Calculated properties

Crystal & Case & Theory & Remark & Binding energy of the Mo 3d5/2 photoemission line (zero at the Fermi level, calibrated using one measured line) [eV] & Mo 3d5/2 core-level shift with respect to the substrate line [eV] & Initial-state part of BE(Mo 3d5/2) − BE(substrate Mo 3d5/2) [eV] & Core-hole screening contribution to the Mo 3d5/2 BE shift relative to the substrate signal [eV] \\
\hline
clean (110) surface of molybdenum & surface Mo atom (bonded to 10 Mo, and to Co of the adsorbate; 0.1 Å above the adsorbate-free surface's top heavy atom; one of 3 alike) beside the adsorbed product of the step Co(C5H5)(CO)* → Co(C5H5)* + CO* (earlier: CoCp(CO)2 dissociates at its bond to CO), coverage 0.89 per nm² & r2SCAN ΔSCF on r2SCAN+rVV10 geometries & its lab check passed, but had no case like this; the product may have lower forms & 227.84 & -0.06 & -0.06 & 0.00 \\